{"formula": "CuTaO3F", "sg": "P-1", "xc": "DFT-r2SCAN", "average vibrational frequency of the copper atoms [cm⁻¹]": 210, "average vibrational frequency of the tantalum atoms [cm⁻¹]": 191, "average vibrational frequency of the oxygen atoms [cm⁻¹]": 472, "average vibrational frequency of the fluorine atoms [cm⁻¹]": 298}
{"formula": "Ba3Lu4O9", "sg": "R3", "xc": "DFT-r2SCAN", "average vibrational frequency of the barium atoms [cm⁻¹]": 96, "average vibrational frequency of the lutetium atoms [cm⁻¹]": 145, "average vibrational frequency of the oxygen atoms [cm⁻¹]": 360}
{"formula": "LiInSe2", "sg": "Pna2_1", "xc": "r²SCAN+rVV10", "average vibrational frequency of the lithium atoms [cm⁻¹]": 326, "average vibrational frequency of the indium atoms [cm⁻¹]": 126, "average vibrational frequency of the selenium atoms [cm⁻¹]": 136}
{"formula": "Cu2F5", "sg": "C2/c", "xc": "DFT-r2SCAN", "mean phonon frequency [cm⁻¹]": 283, "Debye temperature from the mean lattice vibrational frequency [K]": 542, "largest phonon DOS gap [cm⁻¹]": 0, "zero-point energy [meV per atom]": 52.6, "specific heat capacity at constant volume cV (T = 298 K) [J/g·K]": 0.662}
{"formula": "BaSr11Al4O16F4", "sg": "P422", "xc": "DFT-r2SCAN", "average vibrational frequency of the barium atoms [cm⁻¹]": 107, "average vibrational frequency of the strontium atoms [cm⁻¹]": 143, "average vibrational frequency of the aluminum atoms [cm⁻¹]": 486, "average vibrational frequency of the oxygen atoms [cm⁻¹]": 380, "average vibrational frequency of the fluorine atoms [cm⁻¹]": 253}
{"formula": "Ag3SbTe3", "sg": "R-3", "xc": "r²SCAN+rVV10", "average vibrational frequency of the silver atoms [cm⁻¹]": 76, "average vibrational frequency of the antimony atoms [cm⁻¹]": 84, "average vibrational frequency of the tellurium atoms [cm⁻¹]": 94}
{"formula": "GaBF4", "sg": "Pnma", "xc": "DFT-r2SCAN", "average vibrational frequency of the gallium atoms [cm⁻¹]": 66, "average vibrational frequency of the boron atoms [cm⁻¹]": 890, "average vibrational frequency of the fluorine atoms [cm⁻¹]": 327}
{"formula": "Ag2FeSnSe4", "sg": "Pmn21", "xc": "r²SCAN+rVV10", "mean phonon frequency [cm⁻¹]": 129, "Debye temperature from the mean lattice vibrational frequency [K]": 248, "largest phonon DOS gap [cm⁻¹]": 28, "zero-point energy [meV per atom]": 24.0, "specific heat capacity at constant volume cV (T = 298 K) [J/g·K]": 0.271}
{"formula": "Cu(OH)F", "sg": "P2_1/c", "xc": "r²SCAN+rVV10", "average vibrational frequency of the copper atoms [cm⁻¹]": 208, "average vibrational frequency of the oxygen atoms [cm⁻¹]": 499, "average vibrational frequency of the hydrogen atoms [cm⁻¹]": 1667, "average vibrational frequency of the fluorine atoms [cm⁻¹]": 257}
{"formula": "Ba3SeO6", "sg": "R-3", "xc": "DFT-r2SCAN", "average vibrational frequency of the barium atoms [cm⁻¹]": 102, "average vibrational frequency of the selenium atoms [cm⁻¹]": 317, "average vibrational frequency of the oxygen atoms [cm⁻¹]": 390}
{"formula": "C4H4CoN2O6V2", "sg": "C2/c", "xc": "r²SCAN+rVV10", "average vibrational frequency of the cobalt atoms [cm⁻¹]": 208, "average vibrational frequency of the vanadium atoms [cm⁻¹]": 394, "average vibrational frequency of the carbon atoms [cm⁻¹]": 858, "average vibrational frequency of the oxygen atoms [cm⁻¹]": 443, "average vibrational frequency of the nitrogen atoms [cm⁻¹]": 723, "average vibrational frequency of the hydrogen atoms [cm⁻¹]": 1673}
{"formula": "Ca3Sc2Ge3O12", "sg": "Ia-3d", "xc": "DFT-r2SCAN", "average vibrational frequency of the calcium atoms [cm⁻¹]": 215, "average vibrational frequency of the scandium atoms [cm⁻¹]": 297, "average vibrational frequency of the germanium atoms [cm⁻¹]": 299, "average vibrational frequency of the oxygen atoms [cm⁻¹]": 455}
{"formula": "AgIn4AlSe8", "sg": "P-42m", "xc": "r²SCAN+rVV10", "average vibrational frequency of the silver atoms [cm⁻¹]": 74, "average vibrational frequency of the indium atoms [cm⁻¹]": 122, "average vibrational frequency of the aluminum atoms [cm⁻¹]": 305, "average vibrational frequency of the selenium atoms [cm⁻¹]": 144}
{"formula": "CaMgSi", "sg": "Pnma", "xc": "DFT-r2SCAN", "mean phonon frequency [cm⁻¹]": 204, "Debye temperature from the mean lattice vibrational frequency [K]": 392, "largest phonon DOS gap [cm⁻¹]": 0, "zero-point energy [meV per atom]": 38.0, "specific heat capacity at constant volume cV (T = 298 K) [J/g·K]": 0.742}
{"formula": "Y2MnScS6", "sg": "P2_1/c", "xc": "DFT-r2SCAN", "average vibrational frequency of the yttrium atoms [cm⁻¹]": 131, "average vibrational frequency of the manganese atoms [cm⁻¹]": 187, "average vibrational frequency of the scandium atoms [cm⁻¹]": 214, "average vibrational frequency of the sulfur atoms [cm⁻¹]": 233}
{"formula": "Sr2MnO4", "sg": "I4/mmm", "xc": "r²SCAN+U", "average vibrational frequency of the strontium atoms [cm⁻¹]": 153, "average vibrational frequency of the manganese atoms [cm⁻¹]": 329, "average vibrational frequency of the oxygen atoms [cm⁻¹]": 394}
{"formula": "CaCuSF", "sg": "P4/nmm", "xc": "DFT-r2SCAN", "average vibrational frequency of the calcium atoms [cm⁻¹]": 199, "average vibrational frequency of the copper atoms [cm⁻¹]": 97, "average vibrational frequency of the sulfur atoms [cm⁻¹]": 229, "average vibrational frequency of the fluorine atoms [cm⁻¹]": 286}
{"formula": "Cu6CrO8", "sg": "Pm-3", "xc": "r²SCAN+U", "average vibrational frequency of the copper atoms [cm⁻¹]": 226, "average vibrational frequency of the chromium atoms [cm⁻¹]": 250, "average vibrational frequency of the oxygen atoms [cm⁻¹]": 452}
{"formula": "MoO(P2O7)", "sg": "C2/m", "xc": "r²SCAN+rVV10", "average vibrational frequency of the molybdenum atoms [cm⁻¹]": 284, "average vibrational frequency of the phosphorus atoms [cm⁻¹]": 632, "average vibrational frequency of the oxygen atoms [cm⁻¹]": 516}
{"formula": "LaPS", "sg": "Pnma", "xc": "DFT-r2SCAN", "mean phonon frequency [cm⁻¹]": 190, "Debye temperature from the mean lattice vibrational frequency [K]": 364, "largest phonon DOS gap [cm⁻¹]": 0, "zero-point energy [meV per atom]": 35.3, "specific heat capacity at constant volume cV (T = 298 K) [J/g·K]": 0.343}
{"formula": "MgMn2Te4", "sg": "Fd-3m", "xc": "r²SCAN+rVV10", "average vibrational frequency of the magnesium atoms [cm⁻¹]": 227, "average vibrational frequency of the manganese atoms [cm⁻¹]": 157, "average vibrational frequency of the tellurium atoms [cm⁻¹]": 91}
{"formula": "CuScTe2", "sg": "C2/m", "xc": "r²SCAN+rVV10", "mean phonon frequency [cm⁻¹]": 129, "Debye temperature from the mean lattice vibrational frequency [K]": 248, "largest phonon DOS gap [cm⁻¹]": 0, "zero-point energy [meV per atom]": 24.0, "specific heat capacity at constant volume cV (T = 298 K) [J/g·K]": 0.264}
{"formula": "Lu2Cu2O5", "sg": "Pna2_1", "xc": "DFT-r2SCAN", "average vibrational frequency of the lutetium atoms [cm⁻¹]": 131, "average vibrational frequency of the copper atoms [cm⁻¹]": 206, "average vibrational frequency of the oxygen atoms [cm⁻¹]": 423}
{"formula": "Co2P-type MnFeP", "xc": "DFT-r2SCAN", "average vibrational frequency of the manganese atoms [cm⁻¹]": 186, "average vibrational frequency of the iron atoms [cm⁻¹]": 262, "average vibrational frequency of the phosphorus atoms [cm⁻¹]": 351}